[HSE] a-SiO2/a-InGaZnO4 interface with a nearby oxygen vacancy, 3.3 Å into the amorphous InGaZnO4 from interface 1 (remark: one site in one model; one charge is only metastable; the glass itself may hold the carrier; includes a wider rearrangement of the stack; a lower structure may be missing; this method missed its lab check): +2/+1 CTL referenced to the VBM of amorphous InGaZnO4 = 3.10 eV, +2/0 CTL referenced to the VBM of amorphous InGaZnO4 = 2.88 eV